With r²SCAN, we obtain for triclinic Na2GeRuO6 in P1, No. 1 a density of 4.44 g/cm³, a decomposition energy (negative if stable) of 51 meV/atom and a cohesive energy of 4.46 eV atom⁻¹. Calculations on triclinic KIOF4 in P1, No. 1 with r²SCAN yield a density of 3.49 g/cm³ and a cohesive energy of 3.06 eV atom⁻¹. Calculations on orthorhombic RbMnFeCl6 in Pmmm, No. 47 with r2SCAN+U+rVV10 yield a density of 2.90 g/cm³ and a decomposition energy (negative if stable) of 81 meV/atom. With r²SCAN, we obtain for Ti2Ni5Pt in C2/m a density of 10.04 g/cm³, a decomposition energy (negative if stable) of 14 meV/atom, a cohesive energy of 5.34 eV atom⁻¹ and a DOS at the Fermi level of 0.19 per eV per atom. Experimentally, InVO4 (phase not stated) has a density of 4.61 g/cm³ (crystalline phase). With r²SCAN, we obtain for InVO4-V a density of 5.79 g/cm³, a decomposition energy (negative if stable) of 57 meV/atom and a cohesive energy of 5.30 eV atom⁻¹. With GGA-PBE, we obtain for Mn3Fe3GeP2 in P-62m a density of 7.17 g/cm³, a decomposition energy (negative if stable) of 36 meV/atom, a cohesive energy of 4.50 eV atom⁻¹ and a DOS at the Fermi level of 0.54 per eV per atom. Calculations on orthorhombic Mg2AuIn2 in Cmmm, No. 65 with GGA-PBE yield a density of 7.05 g/cm³, a cohesive energy of 2.41 eV atom⁻¹ and a DOS at the Fermi level of 0.39 per eV per atom. Calculations on orthorhombic CePt2Si in Cmcm, No. 63 with r²SCAN yield a density of 11.89 g/cm³, a decomposition energy (negative if stable) of -25 meV/atom, a cohesive energy of 6.20 eV atom⁻¹ and a DOS at the Fermi level of 0.73 per eV per atom. Calculations on cubic BaIn2O4 in Fd-3m, No. 227 with r²SCAN yield a density of 6.36 g/cm³, a decomposition energy (negative if stable) of 65 meV/atom and a cohesive energy of 4.71 eV atom⁻¹. Calculations on orthorhombic BaCuO2 in Cmcm, No. 63 with r²SCAN yield a density of 5.87 g/cm³, a decomposition energy (negative if stable) of -26 meV/atom and a cohesive energy of 4.77 eV atom⁻¹. With r²SCAN, we obtain for monoclinic Y6NiAl2 in Cm, No. 8 a density of 4.48 g/cm³, a decomposition energy (negative if stable) of 39 meV/atom, a cohesive energy of 4.35 eV atom⁻¹ and a DOS at the Fermi level of 0.92 per eV per atom. Calculations on orthorhombic Be(BF4)F in Pnma, No. 62 with r²SCAN yield a density of 2.51 g/cm³, a decomposition energy (negative if stable) of -2 meV/atom and a cohesive energy of 5.27 eV atom⁻¹. Calculations on monoclinic V2O3(OH) in Pm, No. 6 with r2SCAN+U yield a density of 4.36 g/cm³ and a decomposition energy (negative if stable) of 27 meV/atom. With GGA-PBEsol, we obtain for PaOs2Si2 in I4/mmm a density of 13.56 g/cm³ and a DOS at the Fermi level of 0.63 per eV per atom. With r2SCAN+rVV10, we obtain for orthorhombic Li2BeO2 in Amm2, No. 38 a density of 2.07 g/cm³, a decomposition energy (negative if stable) of 117 meV/atom and a cohesive energy of 4.87 eV atom⁻¹. Calculations on orthorhombic CsCu2IBr2 in Cmcm, No. 63 with r²SCAN yield a density of 4.83 g/cm³, a decomposition energy (negative if stable) of -8 meV/atom and a cohesive energy of 2.96 eV atom⁻¹.